compound  system  functional  result
Fe_3/h-BN monolayer  lowest heaped or upright form  r2SCAN+rVV10  shortest Fe-Fe internuclear distance in the cluster 2.21 angstrom; shortest interatomic distance to N in the surface 2.29 angstrom; qB(cluster) 0.12 e; total Hirshfeld spin moment of the cluster 9.9 μ_B; E_adh, frozen free-cluster reference (positive = bound) 0.77 eV
Fe_n cluster (n = 5) adsorbed on a 1T-phase HfS2 monolayer  lowest heaped or upright form  r2SCAN+rVV10  shortest Fe-Fe internuclear distance in the cluster 2.34 angstrom; shortest interatomic distance to S in the surface 2.23 angstrom; qB(cluster) 1.71 e; total Hirshfeld spin moment of the cluster 13.3 μ_B; E_adh, frozen free-cluster reference (positive = bound) 6.75 eV